compound & system & functional & remark & result \\
\hline
AlH₂(acac)(a) → AlH₂(a) + acac(a) on platinum(111) & acac: acetylacetonate & r²SCAN+rVV10//rev-vdW-DF2 & this method puts whole depositions too far uphill; a bond is so stretched that an adsorbate may be little more than its pieces & reaction energy at infinite separation of the adsorbed species -1.50 eV \\
surface step Al(CH₃)₃(ads) → Al(CH₃)₂(ads) + CH₃(ads) on Al/Rh-terminated RhAl(110) with a preadsorbed Cl coverage of 5.9 nm⁻² & 1.01 nm² cell & rev-vdW-DF2 & this method puts whole depositions too far uphill; the layer rearranges into a higher form than its reference, and a lower one may exist & reaction energy at infinite separation of the adsorbed species -0.42 eV \\
adsorbed CH₃CH₂CH₂CH₂ → adsorbed CH₃CH₂CH₂CH + adsorbed H on θ-CuAl₂(101) with Al/Cu termination & - & r²SCAN+rVV10//rev-vdW-DF2 & not checked against measurements & reaction energy at infinite separation of the adsorbed species 0.48 eV \\
the reaction SiCl2N(CH3)2* → N(CH3)2* + SiCl2* on Mo/Si-terminated tetragonal MoSi2(110) & - & optB88-vdW//rev-vdW-DF2 & not checked against measurements & reaction energy at infinite separation of the adsorbed species 0.45 eV \\
clean GaSb(110) slab & etch step (*Br)(*Sb)GaBr2 → the surface without it + GaBr3(g) (GaBr3 leaving; once the site has reacted with 3 Br2), 1.58 nm² cell & rev-vdW-DF2//r²SCAN+rVV10 & not checked against measurements; other bonds change too & net reaction energy after product desorption 0.54 eV \\
otherwise H-passivated 3C-SiC(001)-2×1 & reaction CH3* + H* → CH4(g) (recombinative desorption) at the two atoms of one dimer (Si-CH3 and Si-H), 1.52 nm² cell & RPBE//r²SCAN+rVV10 & not checked against measurements; other bonds change too & energy of reaction to the separated products 2.02 eV; E_rxn, adsorbed final state, no desorption 2.15 eV; energy needed to release the adsorbed product into the gas phase -0.13 eV \\
reaction HCl* → Cl* + H* on Si-terminated PtSi(011) (axes b < a < c) precovered with 7.6 Pt per nm² & 1.58 nm² cell & rev-vdW-DF2 & not checked against measurements; an adsorbed state may be short-lived; the surface itself rearranges; the layer rearranges into a lower form than its reference; the layer has a lower arrangement that the search missed & reaction energy at infinite separation of the adsorbed species -1.46 eV \\
Si₃N₄ (amorphous, surface NH₂: 4.3 nm⁻², surface NH: 4.3 nm⁻²) & etch step (*N)SiF3 + HCl(g) → *NH + SiClF3(g) (HCl breaking the last Si-N back bond; once the site has reacted with 2 HF; the site also has a dative bond to *NH2), at the Si that starts bonded to F at 1.61, F at 1.61, F at 1.63, N at 1.73 and N at 2.15 Å, whose 1.73 Å bond breaks, 1.16 nm² cell & HSE06-D3(BJ)//r²SCAN+rVV10 & not checked against measurements; its edge-sharing tetrahedra may be unusually reactive; one patch of a glass that a learned potential made; one site of one small amorphous model; the surface is metastable, as it has a lower form & energy of reaction for infinitely separated reactants and products 0.14 eV \\
dissociation of adsorbed CHCHCCHO into adsorbed CHCHCCH and O on Ir(100) & - & rev-vdW-DF2 & not checked against measurements & reaction energy at infinite separation of the adsorbed species 0.00 eV \\
cyclo[C(C(CH)(CH₃))CHCHC(CH₃)(O)CHCH]_ad + O_ad → cyclo[C(C(CH)(CH₃))CCHC(CH₃)(O)CHCH]_ad + OH_ad on the (101̄1) surface of Ru & - & optB88-vdW//rev-vdW-DF2 & not checked against measurements & reaction energy at infinite separation of the adsorbed species 0.22 eV \\
F-terminated Si₀.₅Ge₀.₅(100)-(2×1) surface with one F per dimer atom & etch step (*GeF)(*Si)2SiF + F(g) → (*GeF)(*Si)SiF2 + *Si• (F• breaking the Si-Si back bond), at a site where one Si atom starts bonded to F at 1.59, Si at 2.35, Si at 2.36, Ge at 2.47 Å, 1.22 nm² cell & r²SCAN+rVV10 & not checked against measurements; its electronic state is in doubt; one random arrangement of the alloy & energy of reaction, separated reactants to product -3.65 eV; reaction energy relative to the separated reactants, at the most favorable site found -3.79 eV \\
surface reaction CH₃OH(ads) → CH₃(ads) + OH(ads) on CH₂CHCHCH₂-covered Mo(110) (1.8 CH₂CHCHCH₂ per nm²) & 1.12 nm² cell & optB88-vdW//rev-vdW-DF2 & not checked against measurements; the layer has a lower arrangement that the search missed & reaction energy at infinite separation of the adsorbed species -1.86 eV \\
the reaction N2* → 2 N* on Al/Cu-terminated η2-CuAl(001) (axes b < c < a) & - & RPBE//rev-vdW-DF2 & not checked against measurements & reaction energy at infinite separation of the adsorbed species -0.18 eV \\
SiCl₂I₂* → SiClI₂* + Cl* elementary reaction on Si-terminated ZrSi₂ ((021) facet, axes c < a < b) & - & r²SCAN+rVV10//rev-vdW-DF2 & not checked against measurements & reaction energy at infinite separation of the adsorbed species -1.80 eV \\
elementary step *CH₃CH₂C → *CH₃CHC + *H on the Si/Ti-terminated (131) facet of TiSi₂ (C54 structure, a < b < c) & - & r²SCAN+rVV10//rev-vdW-DF2 & not checked against measurements & reaction energy at infinite separation of the adsorbed species 0.31 eV \\
SiBr₂N(CH₃)₂* decomposition to N(CH₃)₂* and SiBr₂* over the Si-terminated (210) facet of HfSi (lattice parameters ordered b < c < a) & - & RPBE//rev-vdW-DF2 & not checked against measurements; a bond is so stretched that an adsorbate may be little more than its pieces & reaction energy at infinite separation of the adsorbed species -0.47 eV \\